| crystal | case | method | result |
|---|---|---|---|
| first intermediate in the aqueous cleavage of the Si-O bond of SiF3-OSiH3 (a cluster model of SiO2) by water (helped by H2SO4) | 3 further explicit waters, etchant at 1 mol/L, its parts already together, associative path; at this point: adduct | ωB97M-V/SMD//B3LYP-D4 | Si-O Wiberg bond order (bond to the leaving group) 0.69; intrinsic atomic orbital charge on the central Si 2.03 e; intrinsic atomic orbital charge on the leaving O -1.01 e |
| the second transition state in the aqueous cleavage of the Si-O bond of Si(OSiH3)2F-OSiH3 (a cluster model of SiO2) by F⁻ | 3 further explicit waters, etchant at 1 mol/L, associative path; at this point: Si-O forms | ωB97M-V/SMD//B3LYP-D4 | Si-O Wiberg bond order (bond to the leaving group) 0.64; intrinsic atomic orbital charge on the central Si 1.92 e; intrinsic atomic orbital charge on the leaving O -1.03 e; Si-O Wiberg bond order (forming bond) 0.09 |
| intermediate in the aqueous cleavage of the Si-O bond of Si(OH)3-OSO2OH (a cluster model of SiO2 in sulfuric acid) by OH⁻ | 3 further explicit waters, etchant at 1 mol/L, associative path; at this point: adduct | ωB97M-V/SMD//B3LYP-D4 | Si-O Wiberg bond order (bond to the leaving group) 0.50; intrinsic atomic orbital charge on the central Si 1.88 e; intrinsic atomic orbital charge on the leaving O -0.96 e |
| first transition state of Si-O bond breaking in the aqueous etching of SiO2 by HF (modeled with the Si(OSiH3)(OH)2-OSiH3 cluster) | 2 further explicit waters, etchant at 1 mol/L, associative path; at this point: Si-F forms and 2 H transfers | ωB97M-V/SMD//B3LYP-D4 | Si-O Wiberg bond order (bond to the leaving group) 0.69; intrinsic atomic orbital charge on the central Si 1.91 e; intrinsic atomic orbital charge on the leaving O -1.01 e; Si-F Wiberg bond order (forming bond) 0.24 |
| third transition state in the aqueous cleavage of the Si-O bond of Si(OSiH3)(OH)F-OSiH3 (a cluster model of SiO2) by water (helped by H3PO4) | 3 further explicit waters, etchant at 1 mol/L, associative path; at this point: H transfer | ωB97M-V/SMD//B3LYP-D4 | Si-O Wiberg bond order (bond to the leaving group) 0.43; intrinsic atomic orbital charge on the central Si 1.92 e; intrinsic atomic orbital charge on the leaving O -0.91 e |
| the second transition state in the aqueous cleavage of the Si-O bond of Si(OSiH3)(OH)F-OSiH3 (a cluster model of SiO2) by HF with H3O⁺ | 3 further explicit waters, etchant at 1 mol/L, its parts already together, associative path; at this point: H transfer | ωB97M-V/SMD//B3LYP-D4 | Si-O Wiberg bond order (bond to the leaving group) 0.47; intrinsic atomic orbital charge on the central Si 1.97 e; intrinsic atomic orbital charge on the leaving O -0.92 e |
| third transition state for Si–O bond cleavage in Si(OH)2F-OSi(OH)3 (SiO2 cluster model) by NH3 in water | 3 further explicit waters, etchant at 1 mol/L, associative path; at this point: 3 H transfers | ωB97M-V/SMD//B3LYP-D4 | Si-O Wiberg bond order (bond to the leaving group) 0.49; intrinsic atomic orbital charge on the central Si 1.84 e; intrinsic atomic orbital charge on the leaving O -0.99 e |
| the second transition state in the aqueous cleavage of the Si-O bond of SiF3-OSO2OH (a cluster model of SiO2 in sulfuric acid) by OH⁻ | 3 further explicit waters, etchant at 1 mol/L, associative path; at this point: H transfer | ωB97M-V/SMD//B3LYP-D4 | Si-O Wiberg bond order (bond to the leaving group) 0.63; intrinsic atomic orbital charge on the central Si 2.03 e; intrinsic atomic orbital charge on the leaving O -0.96 e |
| second transition state in the aqueous cleavage of the Si-O bond of Si(OH)3-OH by two HF | 3 further explicit waters, etchant at 1 mol/L, its parts already together, associative path; at this point: 3 H transfers | ωB97M-V/SMD//B3LYP-D4 | Si-O Wiberg bond order (bond to the leaving group) 0.41; intrinsic atomic orbital charge on the central Si 1.93 e; intrinsic atomic orbital charge on the leaving O -0.74 e |
| third transition state for Si–O bond cleavage in Si(OH)F2-OSiH3 (SiO2 cluster model) by NH3 in water | 3 further explicit waters, etchant at 1 mol/L, associative path; at this point: 3 H transfers | ωB97M-V/SMD//B3LYP-D4 | Si-O Wiberg bond order (bond to the leaving group) 0.49; intrinsic atomic orbital charge on the central Si 1.89 e; intrinsic atomic orbital charge on the leaving O -0.99 e |
| fourth intermediate in the aqueous cleavage of the Si-O bond of Si(OSiH3)F2-OSiH3 (a cluster model of SiO2) by F⁻ with NH4⁺ | 3 further explicit waters, etchant at 1 mol/L, its parts already together, associative path; at this point: adduct | ωB97M-V/SMD//B3LYP-D4 | Si-O Wiberg bond order (bond to the leaving group) 0.33; intrinsic atomic orbital charge on the central Si 1.93 e; intrinsic atomic orbital charge on the leaving O -0.84 e |
| the second transition state in the aqueous cleavage of the Si-O bond of Si(OPO(OH)2)(OSiH3)2-OSiH3 (a cluster model of SiO2) by H3PO4 | 3 further explicit waters, etchant at 1 mol/L, associative path; at this point: H transfer | ωB97M-V/SMD//B3LYP-D4 | Si-O Wiberg bond order (bond to the leaving group) 0.69; intrinsic atomic orbital charge on the central Si 1.88 e; intrinsic atomic orbital charge on the leaving O -1.00 e |
| second intermediate in the aqueous cleavage of the Si-O bond of SiH3-OSiH3 (a cluster model of hydrogen silsesquioxane) by HF with H3O⁺ | 3 further explicit waters, etchant at 1 mol/L, its parts already together, associative path; at this point: adduct | ωB97M-V/SMD//B3LYP-D4 | Si-O Wiberg bond order (bond to the leaving group) 0.20; intrinsic atomic orbital charge on the central Si 1.04 e; intrinsic atomic orbital charge on the leaving O -0.87 e; Si-F Wiberg bond order (new bond) 0.51 |
| second intermediate in the aqueous cleavage of the Si-O bond of Si(OH)2F-OSi(OH)3 (a cluster model of SiO2) by water (helped by H2PO4⁻) | 3 further explicit waters, etchant at 1 mol/L, associative path; at this point: adduct | ωB97M-V/SMD//B3LYP-D4 | Si-O Wiberg bond order (bond to the leaving group) 0.53; intrinsic atomic orbital charge on the central Si 1.92 e; intrinsic atomic orbital charge on the leaving O -1.03 e |
| first transition state of Si-O bond breaking in the aqueous etching of SiO2 by HCl (modeled with the Si(OSiH3)F2-OSiH3 cluster) | 3 further explicit waters, etchant at 1 mol/L, its parts already together, associative path; at this point: Si-O forms | ωB97M-V/SMD//B3LYP-D4 | Si-O Wiberg bond order (bond to the leaving group) 0.72; intrinsic atomic orbital charge on the central Si 2.01 e; intrinsic atomic orbital charge on the leaving O -1.01 e; Si-O Wiberg bond order (forming bond) 0.21 |
| the fourth transition state in the aqueous cleavage of the Si-O bond of SiF3-OAs(OH)2 (a cluster model of arsenic-doped oxide) by OH⁻ | 3 further explicit waters, etchant at 1 mol/L, associative path; at this point: H transfer | ωB97M-V/SMD//B3LYP-D4 | Si-O Wiberg bond order (bond to the leaving group) 0.39; intrinsic atomic orbital charge on the central Si 1.94 e; intrinsic atomic orbital charge on the leaving O -0.77 e |